Computed values

compound & case & theory & remark & Al 2p3/2 XPS peak position on a binding-energy scale zeroed at the adsorbate-free surface's vacuum level and calibrated with one measured line [eV] \\
\hline
bare α-Al2O3(0001) & surface Al atom (bonded to 6 O; 0.7 Å below the adsorbate-free surface's top heavy atom) beside the adsorbed product of the step SiMe2(NMe2)2 → SiMe2(NMe2)* + NMe2*, coverage 0.73 per nm² & PBEsol ΔSCF on r²SCAN+rVV10 geometries & its lab check passed, but had no case like this; its calibration, in a metal, may not carry over; the product may have lower forms & 78.65 \\